First-principles data

## KInSe₂ (space group P3̄m1)
PET-OMAD-S (machine-learned potential) results
elastic constant C44: 19.56 GPa
Poisson's ratio (Hill average): 0.278
longitudinal speed of sound in a polycrystal: 3.656 km/s
transverse speed of sound in a polycrystal: 2.026 km/s
elastic Debye temperature: 224.4 K